Calculated properties

Compound & Case & Functional & Remark & ⁶⁷Zn C_Q [MHz] & Asymmetry parameter η of the electric field gradient tensor \\
\hline
amorphous In-Ga-Zn oxide (In:Ga:Zn = 1:1:2) & Zn atom (bonded to 4 O; 2.40 Å from the defect) at an O vacancy (charge 0; the missing O was bonded to 2 In and 2 Zn; nearest metals Zn at 1.7 Å, In at 2.0 Å, In at 2.1 Å, Zn at 2.4 Å and In at 3.2 Å) & r2SCAN meta-GGA & such values missed their lab check; a learned potential made the glass & 26.8 & 0.66 \\